r2SCAN meta-GGA predicts that NiMg4Sr [Pmma] has a stiffness coefficient c44 of 30.8 GPa, a stiffness coefficient c55 of 19.8 GPa and a stiffness coefficient c66 of 33.3 GPa.
r²SCAN+rVV10 predicts that ScHo2Cs3Te6 [C2/m] has a shortest Sc–Te bond length of 2.98 Å, a shortest Ho–Te bond length of 3.07 Å and a shortest Cs–Te bond length of 3.74 Å.
r2SCAN meta-GGA predicts that Rh3Ti [Pm-3m] has a Re εr at 633 nm wavelength of -1.6 and an Im(ε) at 633 nm of 43.
r2SCAN meta-GGA gives Zn9AgIr2 [P4/mmm] a CIELAB lightness of 83, a CIELAB a* (+ red, − green) of 1, a CIELAB b* of 10 and a C* of 10.